{"compound": "ZnMg₂O₃", "space_group": "Immm", "system": "+1.5% biaxial strain in the (001) plane", "method": "PBE", "CBM effective mass [m_e]": 0.29}
{"compound": "Cd₃Mg₂O₅", "space_group": "R3m", "method": "PBEsol", "CBM effective mass [m_e]": 0.12}
{"compound": "h-BN", "space_group": "P63/mmc", "system": "+1.6% uniaxial strain along [1-100], other dimensions held", "method": "r2SCAN", "CBM effective mass [m_e]": 0.54}
{"compound": "4H-SiC", "method": "PBEsol", "CBM effective mass [m_e]": 0.35, "experimental value": "electron mass = 0.36 m_e (4H, conductivity)"}
{"compound": "TiZrSn₂O₆", "space_group": "P4mm", "method": "LAK", "remark": "doubtful", "CBM effective mass [m_e]": 1.31}
{"compound": "rutile TiO₂", "system": "+1.5% biaxial strain in the (001) plane, other dimensions held", "method": "PBEsol", "remark": "doubtful", "CBM effective mass [m_e]": 0.83, "experimental value": "unstrained TiO2 (anatase, I41/amd): electron mass = 1 m_e (smallest effective mass, slightly oxygen-deficient)"}
{"compound": "Ti₂ZrPb₃O₉", "space_group": "Cmmm", "method": "PBEsol", "CBM effective mass [m_e]": 0.68}
{"compound": "LaNaCs₂F₆", "space_group": "Fm-3m", "method": "PBE", "CBM effective mass [m_e]": 0.48}